Computed values

Compound; Symmetry; Case; Theory; Remark; Result
an adlayer of C2H5 on Al/Ru-terminated RuAl(110); -; 1.01 nm² cell; optB88-vdW//rev-vdW-DF2; not checked against measurements; "integral formation energy per adsorbate at 1.0 nm⁻², CH4(g)/H2(g) references 0.91 eV; integral formation energy per adsorbate at 2.0 nm⁻², CH4(g)/H2(g) references 0.88 eV; integral formation energy per adsorbate at 3.0 nm⁻², CH4(g)/H2(g) references 0.90 eV; integral formation energy per adsorbate at 3.9 nm⁻², CH4(g)/H2(g) references 0.88 eV; integral formation energy per adsorbate at 4.9 nm⁻², CH4(g)/H2(g) references 1.08 eV; integral formation energy per adsorbate at 5.9 nm⁻², CH4(g)/H2(g) references 1.13 eV"
zinc-blende InP; F-43m; C on P's site next to O on P's site, charge 0, atom: O with 3 In at 2.21 Å, part of the defect; r2SCAN ΔSCF; "such values missed their lab check; one k-point can split like atoms by about 0.3 eV"; "O 1s binding energy minus that of oxygen substituting for phosphorus in charge state +1 -0.65 eV; initial-state component of the O 1s XPS chemical shift, referenced to oxygen substituting for phosphorus in the +1 charge state -0.87 eV; O 1s XPS shift due to final-state effects (referenced to oxygen substituting for phosphorus in the +1 charge state) 0.22 eV"
a-InGaZnO (In:Ga:Zn = 3:2:1); -; "O atom (bonded to 3 In and 1 Zn; 3.88 Å from the defect) at an O vacancy holding one H (charge +1; as H on metal; the missing O was bonded to 2 In and 1 Ga; nearest metals Ga at 1.8 Å, In at 2.2 Å, In at 2.3 Å, In at 3.6 Å and Ga at 3.7 Å)"; r²SCAN; "not checked against measurements; a learned potential made the glass; without the cell's charged background, about 0.2 eV higher per unit of positive charge; with the core hole its sign may differ"; "O 1s binding energy shift in the initial-state approximation, relative to the O mean in the pristine film 0.16 eV; initial-state ΔBE(O 1s) vs. the same atom without the defect 0.04 eV"
zinc-blende BP; F-43m; Bi on B's site; r2SCAN with HSE06 band edges; spin-orbit coupling matters here, and is left out; "E(+1/0) - E_VBM 1.33 eV; E_CBM - E(+1/0) 0.63 eV"
magnesium in place of an molybdenum atom in amorphous MoN; -; mean value over the sites sampled; RPBE on r2SCAN geometries; "not checked against measurements; a learned potential made the glass; only 1 site gave a value; sites were chosen for an easy hop of the host's atom"; "E_bind to an adjacent Mo vacancy (> 0 for attraction) 0.61 eV; activation energy of the vacancy hop relative to that of Mo itself (difference in barriers minus vacancy binding) -1.60 eV"
hydroxylated m-ZrO2(-111) slab with 4.5 bridge-bonded OH per nm² of surface; -; F atom (bonded to Cl) of intact adsorbed ClF3, coverage 0.75 × 10¹⁴ cm⁻²; PBEsol ΔSCF on r2SCAN+rVV10 geometries; "not checked against measurements; at best metastable, as a reacted form is lower; less sure, as electrons probably drifted into a level that the hole pulls down"; ΔBE(F 1s) vs. F bonded to Cl at 1.61 Å in ClF3(g) -5.91 eV
reaction RuCp2(g) + 45/4 O2(g) → Ru(s) + 10 CO2(g) + 5/2 H2(g) + 5/2 H2O(g); -; -; ωB97M(2) with measured sublimation enthalpies; the same calculation in ωB97M-V missed its lab check; ΔH_rxn(298 K) -48.17 eV
amorphous In-Ga oxide (In:Ga = 1:5); -; "O atom (of a hydroxyl; neighbours Ga at 1.99 Å (which has 5 O), Ga at 2.18 Å (6 O), In at 2.25 Å (6 O); H at 0.967 Å; 0.97 Å from the defect) at interstitial H (charge -1; as a hydroxyl; nearest metals Ga at 2.4 Å, Ga at 2.7 Å, In at 2.7 Å, Ga at 2.8 Å and In at 3.2 Å)"; LAK ΔSCF on r2SCAN geometries; "a learned potential made the glass; it may ionize in a larger cell; metals trap two of the electrons, and in HSE06 such forms are almost never as stable as charge +1; without the cell's charged background, about 0.2 eV higher per unit of positive charge"; O 1s BE shift vs. mean O BE of the defect-free film 1.68 eV
clean Mo(110) surface; -; band of the antisymmetric deformation of CH3 bonded to Si (2 modes per cell) at the reacting site after the step SiMe3(NMe2) → SiMe3* + NMe2*, cell area 1.1 nm²; rev-vdW-DF2; "not checked against measurements; the product may have lower forms"; I_IR per cell (E ⊥ surface) 0.3 km/mol
rutile germanium(IV) oxide; P42/mnm; Sn hopping between interstitial positions, path: the lowest for long-range travel along one line, charge +4; HSE06; not checked against measurements; "diffusion energy barrier 2.43 eV; ΔV_m (> 0 if the migration barrier rises under compression) 1.2 Å^3; rate of change of the diffusion barrier with equibiaxial tensile strain in the (001) plane -148 meV/%; min. dE_m/dε over orientations (uniaxial stress ∥ [100], tensile ε > 0) -172 meV/%; (∂E_m/∂ε)_max over orientations, uniaxial stress along [100], tension positive 91 meV/%"
rhombohedral LaAlO3; R-3c; Si on Al's site next to a vacancy of Al, charge -2, C1 symmetry; PBEsol at r2SCAN's lattice; -; ⟨d(Si–O)⟩ over 2 O neighbors of the defect Si 1.755 angstrom
magnesium in place of an zirconium atom in amorphous Ru50Zr50; -; mean value over the sites sampled; r²SCAN; "not checked against measurements; a learned potential made the glass; only 1 site gave a value; sites were chosen for an easy hop of the host's atom"; "E_bind to an adjacent Zr vacancy (> 0 for attraction) 0.02 eV; migration barrier into a neighboring Zr vacancy 0.22 eV"